{"formula": "lacunar spinel GaS8V4", "sg": "F-43m", "xc": "vdW-DF-cx", "magnetization M [μB per atom]": 0.05, "measured": "saturation moment per atom = 0.062 μB"}
{"formula": "hexagonal CGeV2", "sg": "P63/mmc", "xc": "optB88-vdW", "magnetization M [μB per atom]": 0.00}
{"formula": "rhombohedral chromia", "sg": "R-3c", "xc": "r²SCAN+D3", "remark": "in its own antiferromagnetic order", "magnetization M [μB per atom]": 0.00}
{"formula": "BaMn2P2", "sg": "I4/mmm", "xc": "SCAN", "remark": "in its own antiferromagnetic order", "magnetization M [μB per atom]": 0.00}
{"formula": "tetragonal ytterbium phosphate", "sg": "I41/amd", "xc": "r²SCAN+rVV10", "remark": "in its own antiferromagnetic order", "magnetization M [μB per atom]": 0.00}
{"formula": "orthorhombic BaCuO5Yb2", "sg": "Pnma", "xc": "PBE0", "magnetization M [μB per atom]": 0.00}
{"formula": "cubic Laves phase LaRh2", "xc": "HSE06+D3", "magnetization M [μB per atom]": 0.00}
{"formula": "ScRh3", "sg": "Pm-3m", "xc": "optB88-vdW", "magnetization M [μB per atom]": 0.00}